First-principles data

barium-doped tetragonal ZrO2 (space group P42/nmc) with Ba on 6.25% of its cation sites and compensating vacancies on 3.12% of its O sites, stress-free, one quasi-random Zr30Ba2O62 cell by DFT-LDA (remark: the same calculation in r2SCAN+rVV10 missed its lab check; the tetragonal cell is distorted, and is tetragonal only on average) → energy referenced to the polar Pca21 structure -23.6 meV per formula unit